At the r²SCAN+rVV10 level, amorphous Hf60Sr35Sc5 oxide (remark: a learned potential made the glass) shows a glass-limit thermal conductivity at 300 K from Cahill's formula of 0.79 W/m-K, a Cahill-Pohl minimum thermal conductivity at high temperature of 0.86 W/m-K, a longitudinal wave velocity of 4.49 km s⁻¹ and a vT of 2.34 km s⁻¹.
At the r²SCAN+rVV10 level, amorphous Ge23Se47Te30 (remark: a learned potential made the glass; its conductivities tend to be high) shows a glass-limit thermal conductivity at 300 K from Cahill's formula of 0.24 W/m-K, a Cahill-Pohl minimum thermal conductivity at high temperature of 0.24 W/m-K, a longitudinal wave velocity of 2.12 km s⁻¹ and a vT of 1.14 km s⁻¹.
According to r²SCAN+rVV10, amorphous Hf–Zr–Y–O (17.3 at.% Hf, 10 at.% Zr, 7.3 at.% Y and 65.5 at.% O) (remark: a learned potential made the glass) has a glass-limit thermal conductivity at 300 K from Cahill's formula of 0.95 W/m-K, a Cahill-Pohl minimum thermal conductivity at high temperature of 1.1 W/m-K, a longitudinal wave velocity of 5.17 km s⁻¹ and a vT of 2.69 km s⁻¹.
At the r²SCAN+rVV10 level, amorphous GeAsTe (atomic ratio Ge:As:Te = 18:42:40) (remark: a learned potential made the glass; its conductivities tend to be high) shows a glass-limit thermal conductivity at 300 K from Cahill's formula of 0.28 W/m-K, a Cahill-Pohl minimum thermal conductivity at high temperature of 0.29 W/m-K, a longitudinal wave velocity of 2.42 km s⁻¹ and a vT of 1.34 km s⁻¹.
At the r²SCAN+rVV10 level, amorphous Ti–Nb–Ta–O (23.6 at.% Ti, 6.4 at.% Nb, 1.9 at.% Ta and 68.1 at.% O) (remark: a learned potential made the glass) shows a glass-limit thermal conductivity at 300 K from Cahill's formula of 1.1 W/m-K, a Cahill-Pohl minimum thermal conductivity at high temperature of 1.3 W/m-K, a longitudinal wave velocity of 5.95 km s⁻¹ and a vT of 3.21 km s⁻¹.
According to r²SCAN+rVV10, amorphous GeTeSe (atomic ratio Ge:Te:Se = 39:7:54) (remark: a learned potential made the glass; its conductivities tend to be high) has a glass-limit thermal conductivity at 300 K from Cahill's formula of 0.30 W/m-K, a Cahill-Pohl minimum thermal conductivity at high temperature of 0.30 W/m-K, a longitudinal wave velocity of 2.44 km s⁻¹ and a vT of 1.36 km s⁻¹.
At the r²SCAN+rVV10 level, amorphous Zn–Ga–Si–O (27.9 at.% Zn, 9.7 at.% Ga, 6.6 at.% Si and 55.8 at.% O) (remark: a learned potential made the glass) shows a glass-limit thermal conductivity at 300 K from Cahill's formula of 0.98 W/m-K, a Cahill-Pohl minimum thermal conductivity at high temperature of 1.1 W/m-K, a longitudinal wave velocity of 5.29 km s⁻¹ and a vT of 2.64 km s⁻¹.
At the r²SCAN+rVV10 level, amorphous Ta–Hf–O (21.2 at.% Ta, 8.6 at.% Hf and 70.2 at.% O) (remark: a learned potential made the glass) shows a glass-limit thermal conductivity at 300 K from Cahill's formula of 0.79 W/m-K, a Cahill-Pohl minimum thermal conductivity at high temperature of 0.85 W/m-K, a longitudinal wave velocity of 4.13 km s⁻¹ and a vT of 2.27 km s⁻¹.
At the r²SCAN+rVV10 level, amorphous SbTe (atomic ratio Sb:Te = 28:72) (remark: a learned potential made the glass; its conductivities tend to be high) shows a glass-limit thermal conductivity at 300 K from Cahill's formula of 0.23 W/m-K, a Cahill-Pohl minimum thermal conductivity at high temperature of 0.23 W/m-K, a longitudinal wave velocity of 2.19 km s⁻¹ and a vT of 1.13 km s⁻¹.
According to r²SCAN+rVV10, amorphous Si72Ba19Mg9 oxynitride with 59% N (remark: a learned potential made the glass) has a glass-limit thermal conductivity at 300 K from Cahill's formula of 1.1 W/m-K, a Cahill-Pohl minimum thermal conductivity at high temperature of 1.3 W/m-K, a longitudinal wave velocity of 6.25 km s⁻¹ and a vT of 3.49 km s⁻¹.
According to r²SCAN+rVV10, amorphous Al–Sr–Si–O (24.6 at.% Al, 12.9 at.% Sr, 4.2 at.% Si and 58.2 at.% O) (remark: a learned potential made the glass) has a glass-limit thermal conductivity at 300 K from Cahill's formula of 1.0 W/m-K, a Cahill-Pohl minimum thermal conductivity at high temperature of 1.2 W/m-K, a longitudinal wave velocity of 5.81 km s⁻¹ and a vT of 3.12 km s⁻¹.
At the r²SCAN+rVV10 level, amorphous Al–Mg–O–N (24 at.% Al, 21.3 at.% Mg, 49.8 at.% O and 4.9 at.% N) (remark: a learned potential made the glass) shows a glass-limit thermal conductivity at 300 K from Cahill's formula of 1.4 W/m-K, a Cahill-Pohl minimum thermal conductivity at high temperature of 1.7 W/m-K, a longitudinal wave velocity of 7.58 km s⁻¹ and a vT of 4.16 km s⁻¹.